Formula	Case	Theory	Remark	Log10 of the rate constant of crossing the barrier in s⁻¹ (from the adsorbed state, 400 °C)
α-cristobalite SiO2(101) surface with 4.9 single silanol groups/nm²	reaction O-Mg(C5H5)* + N2H4 → O-Mg(NHNH2)* + CpH (co-reactant's ligand exchange; following O-H* + MgCp2 → O-Mg(C5H5)* + CpH; the grafted Mg is bonded to one O and one OH of the surface), 1.63 nm² supercell	transition-state theory on rev-vdW-DF2//r2SCAN+rVV10	r2SCAN+rVV10 missed its lab check on barriers; a lower path may exist; the products lie above the transition state	5.9